Computed values

* protolytic elimination of HF from NbClF4 + HCl to form NbCl2F3 in the gas phase: CCSD(T)//ωB97X-D3(BJ) (remark: the same calculation in ωB97M-V missed its lab check on activation energies; the saddle lies below the separated products; its basis overbinds saddles with such heavy atoms, so the barrier is probably too low) activation enthalpy at 298 K (from separated reactants, singlet path) 24.6 kJ/mol
* amorphous Ga-Zn oxide (Ga:Zn = 5:1), O atom (bonded to 3 Ga; 2.83 Å from the defect) at an O vacancy holding one H (charge -1; as H on metal; the missing O was bonded to 3 Ga; nearest metals Ga at 1.6 Å, Ga at 1.7 Å, Ga at 2.2 Å, Ga at 3.2 Å and Ga at 3.3 Å): HSE06 on r²SCAN geometries (remark: such values missed their lab check; a learned potential made the glass; metals trap two of the electrons) quadrupole coupling C_Q of ¹⁷O 6.32 MHz